Calculated properties

Q: What does r2SCAN-L give for La₂FeO₄ [I4/mmm]?
A: The computed band gap is 0.00 eV.

Task: estimate the MACE-MPA-0 (machine-learned potential) result for Ga₂Se₂Te [I4₁md] (+0.75% isotropic strain within the (001) plane).
Answer: strain energy 0.564 meV atom⁻¹ and avg. in-plane stress (+ = tension) 0.395 GPa

Q: What does DFT-LDA give for CsCrTe₂ [R3m] (under 2 GPa pressure)?
A: The total magnetic moment per atom is 0.75 μ_B/atom.

Task: estimate the GGA-PBEsol result for ZrRuFeSn [P4/nmm].
Answer: volume 15.5 Å³ per atom

Task: estimate the revTPSS result for HfTiAsB [P6₃mc].
Answer: D(E) averaged from about 0.2 eV below to about 0.2 eV above E_F 0.336 states/eV per atom

Q: What does GAM give for Hf4InSn [Cmmm]?
A: The volume is 22.0 Å³ per atom.

Task: estimate the MACE-MPA-0 (machine-learned potential) result for PbCdSTe [R3m] (under 0.5 GPa pressure).
Answer: volume 27.7 Å³ per atom

Task: estimate the r²SCAN result for NaAgGaAlO₄ [C2].
Answer: total energy with respect to the I4̄ configuration with 100% unlike-atom pairs -2.042 meV atom⁻¹

Q: What does r²SCAN give for CoNi₃Cu₄ [R3m]?
A: The volume is 11.0 Å³ per atom.

Q: What does r2SCAN+rVV10 give for V₂CrS₄Se₂ [P3m1] ((0001) in-plane biaxial strain of +2.25%, no out-of-plane cell relaxation)?
A: The total magnetic moment per atom is 0.43 μ_B/atom.

Task: estimate the optB88-vdW result for Mg3WO6 [R3].
Answer: volume 10.9 Å³ per atom

Q: What does r²SCAN give for V₃CoNi₃Si₅ [R3m]?
A: The total magnetic moment per atom is 0.16 μ_B/atom.